Simulation summary

We ran SevenNet-l3i5 (machine-learned potential) on NbPtCu2 in No. 123 (remark: doubtful: it relaxed to a cell whose proportions differ from the given one's by over 8%) and found that its ΔEf is -0.06 eV/atom.
We ran TM on SrSnN in P4/nmm and found that its ΔEf is -0.59 eV/atom.
When Ta2Nb2V2AsP5 in No. 8 is calculated with r²SCAN, the ΔEf is -0.93 eV/atom.
We ran GGA-PBEsol on TaSiP2 in No. 38 and found that its ΔEf is -0.41 eV/atom.